First-principles data

RPBE+D3 gives InSb-I (remark: doubtful) a frequency of the highest optical mode at Γ in the computed cell of 163.8 cm⁻¹.

PBE gives TiAs in P6_3/mmc, hexagonal (remark: doubtful: it includes the strain energy of another functional's geometry) a ΔHf of -0.92 eV/atom.

PBEsol gives ZrPtGe2(100) surface in Pmn2_1, orthorhombic (6.1 Å thick) a γ_surf of 1.34 J/m^2.

PBEsol+D3 gives Se8S in P1, triclinic (remark: doubtful: it includes the strain energy of another functional's geometry) a ΔHf of 0.01 eV/atom.

PBE predicts that SrCaIr3O8 in R3m, rhombohedral (remark: doubtful: the average over energy may be far from the value at the Fermi level itself, and can even change the other way) has an electronic DOS in a window of about ±0.4 eV centered on the Fermi energy of 0.469 states/eV per atom.

PBEsol gives a neutral missing silicon atom (v(Si)) (10-fold site) in CoNiSi4 in R-3m, rhombohedral (periodic cell with 24 atoms) an electronic DOS in a window of about ±0.4 eV centered on the Fermi energy of 0.300 states/eV per atom.

PBEsol predicts that neutral antisite silver on the sulfur sublattice (Ag(S)) (next to 1 Ag and 3 Al) in AgAl5S8 in F-43m, cubic (periodic cell with 28 atoms) has a calculated max. energy gap near EF of 0.896 eV and a calculated E_gap (HOMO-LUMO) of 0.000 eV.

PBEsol predicts that CoPtSi2 in Pmn2_1, orthorhombic has an electronic DOS in a window of about ±0.4 eV centered on the Fermi energy of 0.255 states/eV per atom.